[r²SCAN] Co substituting for Al at the Σ5 (310)[001] symmetric tilt grain boundary in RhAl with the CsCl structure, solute on the Al site 1.9 Å away from the interface plane, boundary area of 0.84 nm² per solute atom (remark: not checked against measurements): segregation energy E_seg (zero: solute substituting in bulk RhAl, negative: bound) = 0.24 eV